formula	theory	remark	single-path hopping rate in the most favorable direction at 25 °C [s⁻¹]	single-path hopping rate in the most favorable direction at 100 °C [s⁻¹]	single-path hopping rate in the most favorable direction at 250 °C [s⁻¹]	single-path hopping rate in the most favorable direction at 400 °C [s⁻¹]
homoepitaxial Ru adatom on Ru(0001) under 3% biaxial compressive strain	transition-state theory on PBEsol with r2SCAN+rVV10's prefactor	not checked against measurements; functionals disagree on its spin	65000	2.2e+06	1.2e+08	1.1e+09